| crystal | space group | theory | result |
|---|---|---|---|
| HfZrTiRh | Imm2, No. 44 | DFT (r2SCAN) | Hf 5d contribution to N(E_F) in states per eV per Hf atom 0.52; Zr 4d contribution to N(E_F) in states per eV per Zr atom 0.80; Ti 3d contribution to N(E_F) in states per eV per Ti atom 0.86; Rh 4d contribution to N(E_F) in states per eV per Rh atom 0.35 |
| La2Mg4PdAg | Amm2, No. 38 | DFT (r2SCAN) | La 5d contribution to N(E_F) in states per eV per La atom 1.10; La 4f contribution to N(E_F) in states per eV per La atom 0.091; Pd 4d contribution to N(E_F) in states per eV per Pd atom 0.089; Ag 4d contribution to N(E_F) in states per eV per Ag atom 0.027 |
| FeCoGaGe | F-43m, No. 216 | DFT (r2SCAN) | Fe 3d contribution to N(E_F) in states per eV per Fe atom 0.44; Co 3d contribution to N(E_F) in states per eV per Co atom 0.40; Ga 4s contribution to N(E_F) in states per eV per Ga atom 0.030; Ga 4p contribution to N(E_F) in states per eV per Ga atom 0.087; Ge 4s contribution to N(E_F) in states per eV per Ge atom 0.040; Ge 4p contribution to N(E_F) in states per eV per Ge atom 0.090 |
| CoPt6Cu | P4/mmm, No. 123 | DFT (r2SCAN) | Co 3d contribution to N(E_F) in states per eV per Co atom 0.48; Pt 5d contribution to N(E_F) in states per eV per Pt atom 0.78; Cu 3d contribution to N(E_F) in states per eV per Cu atom 0.19 |
| KLiUSe3 | Cmcm | r2SCAN+rVV10 | U 6d contribution to N(E_F) in states per eV per U atom 0.085; U 5f contribution to N(E_F) in states per eV per U atom 1.70; Se 4p contribution to N(E_F) in states per eV per Se atom 0.068 |
| Y2VZnN | P4/mmm, No. 123 | DFT (r2SCAN) | Y 4d contribution to N(E_F) in states per eV per Y atom 0.41; V 3d contribution to N(E_F) in states per eV per V atom 0.33; Zn 3d contribution to N(E_F) in states per eV per Zn atom 0.011; N 2p contribution to N(E_F) in states per eV per N atom 0.023 |
| La6MgFe2 | Immm, No. 71 | DFT (r2SCAN) | La 5d contribution to N(E_F) in states per eV per La atom 0.79; La 4f contribution to N(E_F) in states per eV per La atom 0.088; Fe 3d contribution to N(E_F) in states per eV per Fe atom 0.56 |
| CaLaMgGa | F-43m | DFT (r2SCAN) | Ca 3d contribution to N(E_F) in states per eV per Ca atom 0.39; La 5d contribution to N(E_F) in states per eV per La atom 0.75; La 4f contribution to N(E_F) in states per eV per La atom 0.091; Ga 4s contribution to N(E_F) in states per eV per Ga atom 0.034; Ga 4p contribution to N(E_F) in states per eV per Ga atom 0.13 |